According to DFT-r2SCAN, Ca2Rh3Ni in R-3m (-1% uniaxial strain along [1-100]) has a V/N of 17 Å³ per atom.

At the vdW-DF3-opt2 level, HfTa2 in P6/mmm (remark: without LO-TO splitting) shows an ω_max(Γ) of 141 cm^-1.